Simulation summary

With r2SCAN+D3(BJ), we obtain for the V_C[0] defect in RbAg3CdC6N6 [P312] (vs. pure elements, 34 atoms/cell) (remark: doubtful: it includes the strain energy of another functional's geometry) a defect formation enthalpy ΔHf of 3.33 eV.
Calculations on the V_Pd[0] defect (next to 2 Ag and 6 Sn) in Pd2AuAgSn4 [P2/m] (vs. pure elements, 32 atoms/cell) with r²SCAN yield a defect formation enthalpy ΔHf of 1.49 eV.
With SevenNet-0 (machine-learned potential), we obtain for the Vac_Pt[0] defect in VPt2S4Te2 [P-1] (vs. pure elements, 36 atoms/cell) (remark: doubtful: it includes the strain energy of another functional's geometry) a defect formation enthalpy ΔHf of 2.33 eV.
With r²SCAN, we obtain for the V_Ca[0] defect in CaY2Pd [P4/mmm] (vs. pure elements, 32 atoms/cell) a defect formation enthalpy ΔHf of 1.15 eV.
Calculations on the Ga_Hf[0] defect (4-fold site) in Hf6ZnGa2 [P-62m] (vs. pure elements, 27 atoms/cell) with mBEEF (remark: doubtful: it includes the strain energy of another functional's geometry) yield a defect formation enthalpy ΔHf of -0.49 eV.
With r²SCAN, we obtain for the Cs_i[0] defect in CsLaIn2Br6 [R3] (vs. pure elements, 30 atoms/cell) a defect formation enthalpy ΔHf of -0.76 eV.
With GGA-PBEsol, we obtain for the V_Cr[0] defect in Nb2CrMn [P4/mmm] (vs. pure elements, 32 atoms/cell) a defect formation enthalpy ΔHf of 1.71 eV.
Calculations on the Cu_Ca[0] defect in Ca2CuN2 [I4/mmm] (vs. pure elements, 25 atoms/cell) with GGA-PBEsol yield a defect formation enthalpy ΔHf of 3.91 eV.
With GGA-PBEsol, we obtain for the V_Pd[0] defect (site 1 of 5) in ZrPd12Bi3 [P4/mmm] (vs. pure elements, 32 atoms/cell) a defect formation enthalpy ΔHf of 2.27 eV.
Calculations on the Al_Rh[0] defect (site 1 of 3) in La2Rh4Ga3Al [P-4m2] (vs. pure elements, 30 atoms/cell) with MACE-MPA-0 (machine-learned potential) yield a defect formation enthalpy ΔHf of 0.93 eV.
Calculations on a neutral Si-on-Nb antisite (site 1 of 3) in Nb10Si6C [P-31m] (34-atom cell, from the pure elements) with r²SCAN yield a defect formation enthalpy ΔHf of 1.83 eV.
Calculations on the V_P[0] defect (site 2 of 4) in In2Al5P4Sb3 [Cm] (vs. pure elements, 70 atoms/cell) with GGA-PBEsol yield a defect formation enthalpy ΔHf of 3.09 eV.
Calculations on a neutral Ba vacancy in BaFeNiP2 [C2] (30-atom cell, from the pure elements) with GGA-PBEsol yield a defect formation enthalpy ΔHf of 2.88 eV.
Calculations on the Zn_In[0] defect (site 1 of 2) in ZnIn2SnO6 [R3] (vs. pure elements, 40 atoms/cell) with r2SCAN+D3(BJ)-ATM yield a defect formation enthalpy ΔHf of 2.77 eV.
Calculations on a neutral La vacancy in LaRu2GeN [Cmcm] (30-atom cell, from the pure elements) with r²SCAN yield a defect formation enthalpy ΔHf of 4.62 eV.
With SG4, we obtain for the V_B[0] defect (site 1 of 5) in InB5N4As2 [Cm] (vs. pure elements, 36 atoms/cell) (remark: doubtful: it includes the strain energy of another functional's geometry) a defect formation enthalpy ΔHf of 0.65 eV.
Calculations on the V_Mg[0] defect (next to 10 Ga and 2 Mg) in Mg3Ga13 [Amm2] (Mg-rich limit, 32-atom supercell) with MS-B86bl (remark: doubtful: it includes the strain energy of another functional's geometry) yield a defect formation enthalpy ΔHf of 0.52 eV.
Calculations on the V_Mn[0] defect (site 1 of 2) in Mn2Fe9Co5 [P4/mmm] (vs. pure elements, 32 atoms/cell) with GGA-PBEsol yield a defect formation enthalpy ΔHf of 1.63 eV.
With r2SCAN+SOC, we obtain for a neutral Hg vacancy in Hg3ZnS4 [P-43m] (32-atom cell, from the pure elements) (remark: doubtful: it includes the strain energy of another functional's geometry) a defect formation enthalpy ΔHf of 2.69 eV.
With GGA-PBEsol, we obtain for a neutral Ru vacancy (site 2 of 3) in Ti5Ru3CoCu3 [P4mm] (48-atom cell, from the pure elements) a defect formation enthalpy ΔHf of 1.92 eV.
Calculations on a neutral Si vacancy (next to 2 Ge, 2 Mo, 2 Si and 2 Ta) in TaMo3Ge4Si4 [Pm] (24-atom cell, from the pure elements) with TM (remark: doubtful: it includes the strain energy of another functional's geometry) yield a defect formation enthalpy ΔHf of 3.44 eV.
With PET-MAD-S 1.6 (machine-learned potential), we obtain for the Ru_Ge[0] defect in BaRu2Ge2 [Fddd] (vs. pure elements, 30 atoms/cell) a defect formation enthalpy ΔHf of 2.96 eV.
With HSE, we obtain for the Au_Al[0] defect in MnAu2Al [P63/mmc] (vs. pure elements, 32 atoms/cell) (remark: doubtful: it includes the strain energy of another functional's geometry) a defect formation enthalpy ΔHf of 1.25 eV.
Calculations on the C_i[0] defect in LaRh6Se8 [R-3] (vs. pure elements, 30 atoms/cell) with r2SCAN-L (remark: doubtful: it includes the strain energy of another functional's geometry) yield a defect formation enthalpy ΔHf of 2.43 eV.